r2SCAN molecular dynamics gives the recoil ejection of Si from the surface of pristine Si(100) in the p(2×2) asymmetric-dimer structure (kick 50° from the outward normal at a random open azimuth to the Si atom, which has 3 Si-Si bonds to the surface and is outermost, 1.18 nm² cell at 0 K, one trajectory after a recoil of 14.27 eV) a ΔPE at 8.31 fs of 1.20 eV, a ΔPE at 17.1 fs of 2.69 eV, a ΔPE at 26.47 fs of 3.80 eV, a ΔPE at 37.39 fs of 4.28 eV, a ΔPE at 50.84 fs of 4.58 eV and a ΔPE at 69.37 fs of 5.45 eV.
r2SCAN molecular dynamics gives one impact of a neutral 15 eV He atom on clean W(100) (normal incidence, impact parameters 1.21 and 1.58 Å to two top-layer W atoms, slab at 0 K, depth measured from the topmost host atom, positive inward) (remark: one trajectory, not a mean) a ΔPE at 94.7 fs of 2.56 eV.